Simulation summary

Ba2 Br6 Fe4 O10 Pb1 Sr4(001) surface in #115 was studied in r²SCAN+U, where its surface energy γ equals 0.07 J/m². Within r2SCAN, Be1 O7 Si2 Sr2 in #113 is found to have a volume of 12.5 Å3/atom. ScTe3 in Cmcm was studied in vdW-DF3-opt2, where its total magnetic moment per atom equals 0.00 μB/atom. Au1 Ba1 La1 Mg1 O6 in #146 was studied in r2SCAN, where its total magnetic moment per atom equals 0.00 μB/atom. V2WO6 in P42/mnm was studied in r²SCAN+U+rVV10, where its total magnetic moment per atom equals 0.00 μB/atom. Within r2SCAN, F1 K1 O10 V4 in #8 is found to have a formation energy from the elements of -2.53 eV/atom. Within r2SCAN, wurtzite ZnS in P63mc (temperature: 300) is found to have a κ_ph ∥ c (300 K, BTE, r2SCAN) of 37.71 W/(m·K). In the lab, ZnS (phase not stated) shows a thermal conductivity of 27 W/(m K) (polycrystal, CVD, multispectral grade). Ti1 W1 in #65 was studied in r2SCAN, where its elastic shear modulus equals 66 GPa and its Young's modulus E equals 178 GPa.